When SiAs2 (Pbam) is measured, the density is 4.3 g/cm³. We ran r²SCAN+rVV10 on orthorhombic silicon diarsenide (No. 55) (spin polarisation off) and found that its crystallographic density Dx is 4.25 g cm⁻³ and its cohesion energy is 3.75 eV per atom.
When MgSn4Se5 (No. 87) is calculated with r²SCAN+rVV10, the ΔEf is -0.62 eV per atom.
We ran r²SCAN+U on ZnMn2O3 (No. 44) and found that its crystallographic density Dx is 4.84 g cm⁻³ and its formation energy ΔEcp relative to the most competing phases is 16 meV atom⁻¹.
We ran r2SCAN on ZnAl4P4S (No. 156) (temperature: 300, grain: 20) and found that its c-axis phonon thermal conductivity κph at T = 300 K (Boltzmann transport equation, r²SCAN meta-GGA) is 15.39 W m⁻¹ K⁻¹.
When ordered Zr0.25Ti0.75 (No. 59) is calculated with r2SCAN, the bulk modulus K is 109 GPa.
When Zn4Be3Si3O13 (No. 218) is calculated with r2SCAN, the volume per atom is 10.8 Å³/atom.
When a (01-13)-oriented surface of KPrSnTeSe2 (No. 156) is calculated with r²SCAN+rVV10, the specific surface energy is 0.43 J m⁻².
When a (100)-oriented surface of SO2Cl2 (sulfuryl chloride) (No. 43) is calculated with r²SCAN+rVV10, the IP is 8.49 eV.
When orthorhombic MgGeN2 (Pna21) is calculated with HSE06, the volume per atom is 11.7 Å³/atom.
We ran r²SCAN, quasi-harmonic to first order on BeGaBO4 (No. 24) and found that its mean linear thermal expansion coefficient at 300 K from r2SCAN is 3.2 10⁻⁶/K, its mean αL (r²SCAN, 300–1000 K) is 5.6 10⁻⁶/K, its mode-averaged Grüneisen parameter at 300 K calculated with the r²SCAN functional is 0.67 and its thermal pressure coefficient αK_T at 300 K calculated with r²SCAN is 1.92 MPa/K.
When K2Au3S2I (No. 166) is calculated with r2SCAN, the bulk modulus K is 13 GPa.
We ran evGW0 from r²SCAN on KNbS2 (No. 194) and found that its Eg^dir (evGW₀) is 1.81 eV.
We ran r2SCAN on CsNaCaI3Br (No. 62) and found that its bulk modulus K is 12 GPa.
We ran r2SCAN on CaTeO3 (calcium tellurite) (No. 62) (temperature: 300) and found that its c-axis phonon thermal conductivity κph at T = 300 K (Boltzmann transport equation, r²SCAN meta-GGA) is 4.62 W m⁻¹ K⁻¹.
When GdNi2O4 (No. 227) is calculated with r2SCAN, the volume per atom is 11.7 Å³/atom.
We ran r²SCAN+rVV10 on AgTaTe2 (P63mc) and found that its ΔEf is -0.17 eV per atom.
We ran HSE06+D3 on AlSiS3 (No. 36) and found that its calculated lowest direct bandgap is 3.50 eV, its crystallographic density Dx is 2.75 g cm⁻³ and its formation energy ΔEcp relative to the most competing phases is 28 meV atom⁻¹.
When beta-silver bismuth selenide is calculated with HSE06, the n-type Fermi surface complexity factor Nv*K* from HSE06 is 1.3, the smallest principal electron effective mass (HSE06) is 0.19 m_0, the maximum eigenvalue of the electron effective mass tensor at the HSE06 level is 0.94 m_0, the HSE06 minimum direct CB1–CB2 splitting near the CBM is 1.5 eV, the assured electron complexity factor (HSE06) is 1.2 and the assured m*_DOS,e (HSE06) is 0.30 m_0.
When a (10-14)-oriented surface of RbPbF3 (rubidium lead fluoride) (No. 161) is calculated with r2SCAN, the specific surface energy is 0.18 J m⁻².
We ran PBEsol with spin-orbit coupling on PbPtO2 (No. 74) and found that its E_inv (PBEsol, negative for inverted bands) is -0.27 eV.
When HgGeSe (No. 11) is calculated with Meep, on r²SCAN+rVV10, the dense-line contrast of the mask is 93.1 % and the mask-induced best-focus difference between two pitches is 14.4 nm.
When LuCl3 (R-3c) is calculated with r²SCAN0, the net magnetic moment μ is 0.00 μ_B/atom.
When KTiSiO4F (Pna21) is calculated with r2SCAN, the volume per atom is 13.9 Å³/atom.
We ran r²SCAN+rVV10 on a (11-20)-oriented surface of YInO3 (yttrium indium oxide) (No. 148) and found that its specific surface energy is 1.50 J m⁻².